HSE run on GaAl7N8 [Cm, monoclinic], interstitial Si atom (Si_i), ordered phase of the alloy finished: d_min(Si–N), q = +4 = 1.72 Å, d_min(Si–N), q = +2 = 1.78 Å, d_min(Si–N), q = 0 = 1.78 Å, d_min(Si–N), q = -1 = 1.70 Å, d_min(Si–N), q = -2 = 1.78 Å
HSE run on YAl3N4 [Cm, monoclinic], Si-on-N substitution (Si_N), atomically ordered alloy, substitution at the 2a Wyckoff site, 4 neighbouring Al atoms, average site–Al distance 2.02 Å (remark: this charge state isn't settled) finished: d_min(Si–N), q = +5 = 1.73 Å, Si displacement from the ideal lattice site, charge state +5 = 1.84 Å, d_min(Si–N), q = +4 = 1.74 Å, Si displacement from the ideal lattice site, charge state +4 = 1.91 Å, d_min(Si–N), q = +2 = 1.75 Å, Si displacement from the ideal lattice site, charge state +2 = 0.29 Å
HSE run on GaN, Si-on-N substitution (Si_N) finished: d_min(Si–N), q = +5 = 1.87 Å, Si displacement from the ideal lattice site, charge state +5 = 1.18 Å, d_min(Si–N), q = +3 = 1.79 Å, Si displacement from the ideal lattice site, charge state +3 = 1.36 Å, d_min(Si–Ga), q = +1 = 2.24 Å, Si displacement from the ideal lattice site, charge state +1 = 0.12 Å